Computed values

We ran r²SCAN on NaTiON [#59] (gap: HSE06, wavelength: 589, thickness: 500) and found that its calculated Kane energy parameter of the lowest vertical band-to-band transition is 2.08 eV.
We ran r2SCAN+rVV10 on 4H-cadmium(II) bromide and found that its calculated Kane energy parameter of the lowest vertical band-to-band transition is 0.00 eV.
We ran r2SCAN+D3 on NbS$_{2}$Cl$_{2}$ [#12] and found that its calculated Kane energy parameter of the lowest vertical band-to-band transition is 0.00 eV.
We ran r²SCAN on Ba$_{3}$SnH$_{2}$ [#63] (gap: G0W0, wavelength: 1064, thickness: 500) and found that its calculated Kane energy parameter of the lowest vertical band-to-band transition is 0.86 eV.
When K$_{16}$Si$_{7}$O$_{12}$ [#218] is calculated with r²SCAN, the calculated Kane energy parameter of the lowest vertical band-to-band transition is 0.34 eV.
We ran r2SCAN+rVV10 on Sn$_{3}$S$_{2}$Br$_{2}$ [#12] and found that its calculated Kane energy parameter of the lowest vertical band-to-band transition is 1.20 eV.
We ran r2SCAN+rVV10 on Cs$_{2}$As$_{3}$ [#69] and found that its calculated Kane energy parameter of the lowest vertical band-to-band transition is 0.07 eV and its calculated absorption onset relative to the band gap is 0.33 eV.
When LaAgCdAs$_{2}$ [#156] (gap: HSE06, wavelength: 2000, thickness: 500) is calculated with r2SCAN+rVV10, the calculated Kane energy parameter of the lowest vertical band-to-band transition is 3.47 eV.
We ran r2SCAN+D4 on antimony selenoiodide [#62] and found that its calculated Kane energy parameter of the lowest vertical band-to-band transition is 0.50 eV.
We ran r2SCAN+rVV10 on Rb$_{2}$TiAs$_{2}$ [#72] (gap: HSE06, wavelength: 589, thickness: 500) and found that its calculated Kane energy parameter of the lowest vertical band-to-band transition is 0.00 eV.
We ran r2SCAN+rVV10 on vacancy-ordered double perovskite cesium tin(IV) bromide and found that its calculated Kane energy parameter of the lowest vertical band-to-band transition is 0.00 eV and its calculated absorption onset relative to the band gap is 0.42 eV.
We ran r²SCAN on Ge$_{4}$Te$_{2}$SeS [#8] and found that its calculated Kane energy parameter of the lowest vertical band-to-band transition is 1.77 eV.
When Cs$_{2}$CaSnH$_{6}$ [#99] is calculated with r²SCAN, the calculated Kane energy parameter of the lowest vertical band-to-band transition is 4.39 eV and the calculated absorption onset relative to the band gap is 0.00 eV.
When CaC2-type barium peroxide is calculated with r2SCAN+rVV10, the calculated Kane energy parameter of the lowest vertical band-to-band transition is 0.00 eV.
We ran r²SCAN on KBaGeP$_{2}$ [#69] (gap: HSE06, wavelength: 589, thickness: 50) and found that its calculated Kane energy parameter of the lowest vertical band-to-band transition is 0.22 eV.
We ran r2SCAN+rVV10 on MgInCl$_{3}$ [#221] and found that its calculated Kane energy parameter of the lowest vertical band-to-band transition is 3.54 eV.
When InGa$_{3}$Se$_{3}$S [#156] is calculated with r²SCAN, the calculated Kane energy parameter of the lowest vertical band-to-band transition is 3.05 eV and the calculated absorption onset relative to the band gap is 0.54 eV.
We ran r²SCAN on Ba3LuO9Sb2 [Immm] (gap: G0W0, wavelength: 297, thickness: 500) and found that its calculated Kane energy parameter of the lowest vertical band-to-band transition is 1.85 eV.
When Rb2TeI4Cl2 [I4/mmm] (gap: HSE06, wavelength: 589, thickness: 500) is calculated with r²SCAN, the calculated Kane energy parameter of the lowest vertical band-to-band transition is 1.90 eV.
When SrCa$_{2}$Mg$_{6}$N$_{6}$ [#164] is calculated with r²SCAN, the calculated Kane energy parameter of the lowest vertical band-to-band transition is 3.90 eV.
We ran r2SCAN+rVV10 on NaSbSe2 [Pc] and found that its calculated Kane energy parameter of the lowest vertical band-to-band transition is 0.07 eV and its calculated absorption onset relative to the band gap is 0.29 eV.
We ran r2SCAN+rVV10 on bismuth telluride iodide [#156] and found that its calculated Kane energy parameter of the lowest vertical band-to-band transition is 0.82 eV and its calculated absorption onset relative to the band gap is 0.09 eV.
We ran r²SCAN on Sr(HF)2(HF2)F [P1] (gap: G0W0, wavelength: 150, thickness: 500) and found that its calculated Kane energy parameter of the lowest vertical band-to-band transition is 0.59 eV.
We ran r2SCAN+rVV10 on LiYSe$_{2}$ [#8] and found that its calculated Kane energy parameter of the lowest vertical band-to-band transition is 0.00 eV.